Computed values

Compound & Case & Theory & Remark & Shift of the vacuum level by the adsorbate (relative to the adsorbate-free surface) [eV] \\
\hline
Si(110), with one H on each top Si atom & reacted C2H4 (turned into C2H5 (with H from the slab, on Si)), coverage 0.80 per nm² & r²SCAN on r²SCAN+rVV10 geometries & other products may be lower & -0.16 \\
pristine (0001) facet of α-phase Al2O3 & adsorbed product of the step SiMe3Cl → SiMe3* + Cl*, areal coverage of 0.73 per square nanometer & r²SCAN on r²SCAN+rVV10 geometries & the product may have lower forms & 0.47 \\
clean Ge(100)-p(2×2) with buckled dimers & intact adsorbed HCOOH, areal coverage of 0.78 per square nanometer & r²SCAN on r²SCAN+rVV10 geometries & - & -0.04 \\
hydroxylated (-111) face of monoclinic-phase ZrO2 bearing 4.5 bridging OH groups per square nanometer & reacted tBuCOOH (split into C5H9O2 (on Zr) and H (on O)), areal coverage of 0.75 per square nanometer & r²SCAN on r²SCAN+rVV10 geometries & other products may be lower & -0.24 \\
(2×1)-reconstructed Si0.5Ge0.5(100) with each dimer atom capped by a single H & intact adsorbed AlCl3, areal coverage of 0.82 per square nanometer & r²SCAN on r²SCAN+rVV10 geometries & one random arrangement of the alloy & 0.78 \\
dehydrated a-SiO2 (strained, exposed Si sites, 1.4 free OH nm⁻²) & adsorbed atomic O, areal coverage of 0.69 per square nanometer & r²SCAN on r²SCAN+rVV10 geometries & one small patch, and a learned potential made the glass; the surface is metastable, as it has a lower form; a bond of the surface opens & -0.13 \\
clean (0001) surface of β-Si3N4 & intact adsorbed BCl3, areal coverage of 0.67 per square nanometer & r²SCAN on r²SCAN+rVV10 geometries & the surface is metastable, as it has a lower form; at best metastable, as a reacted form is lower & -0.61 \\
hydroxylated (001) surface of anatase TiO2 with 4.7 terminal OH groups per nm² & adsorbed product of the step O-TiCl3* + H2O → O-TiCl2(OH)* + HCl (earlier: TiCl4 binds at O-H and loses Cl as HCl), areal coverage of 0.78 per square nanometer & r²SCAN on r²SCAN+rVV10 geometries & the real surface's full reconstruction is left out; the product may have lower forms & -0.04 \\
bare monoclinic-phase HfO2 (-111) substrate & intact adsorbed hexafluoroacetylacetone (enol), areal coverage of 0.76 per square nanometer & r²SCAN on r²SCAN+rVV10 geometries & at best metastable, as a reacted form is lower & -0.04 \\
clean (10-10) surface of AlN & reacted SiF4 (split into F3Si (on Al and N) and F (on Al)), areal coverage of 1.08 per square nanometer & r²SCAN on r²SCAN+rVV10 geometries & other products may be lower & 0.71 \\
clean (100) surface of MgO & intact adsorbed ZrCl4, areal coverage of 0.71 per square nanometer & r²SCAN on r²SCAN+rVV10 geometries & a bond of the surface opens & 0.90 \\
clean (111) facet of bixbyite-structured In2O3 & adsorbed product of the step HfCl4 → HfCl3* + Cl*, areal coverage of 0.56 per square nanometer & r²SCAN on r²SCAN+rVV10 geometries & the product may have lower forms & 0.90 \\